Q: What does rev-vdW-DF2 give for CH3CHCH2* dissociation to CH3CHCH* + H* at the (321) surface of molybdenum?
A: The C-H separation at the saddle point for the dissociating bond is 1.63 angstrom, the transition-state imaginary-mode wavenumber with immobile slab atoms, sign dropped is 919 cm-1, the Bader charge on the adsorbate in the transition state (net) is -1.00 e and the E_ZPE(TS) − E_ZPE(IS) is -0.16 eV.

Task: estimate the rev-vdW-DF2 result for the reaction CH2CHCHO* + O* → CH2CHCO* + OH* on the Ru(0001) surface.
Answer: C-H separation at the saddle point for the dissociating bond 1.56 angstrom, H···O distance in the TS geometry (bond making) 1.34 angstrom, transition-state imaginary-mode wavenumber with immobile slab atoms, sign dropped 1498 cm-1, Bader charge on the adsorbate in the transition state (net) -1.38 e and E_ZPE(TS) − E_ZPE(IS) -0.16 eV

Task: estimate the rev-vdW-DF2 result for CH3C(O)CC(CH3)O* dissociation to CH3C(O)CC(CH2)O* + H* at the (211) surface of iridium (remark: the barrier may be too low, as DFT didn't follow the whole path).
Answer: C-H separation at the saddle point for the dissociating bond 1.93 angstrom, transition-state imaginary-mode wavenumber with immobile slab atoms, sign dropped 105 cm-1, Bader charge on the adsorbate in the transition state (net) -0.73 e and E_ZPE(TS) − E_ZPE(IS) -0.17 eV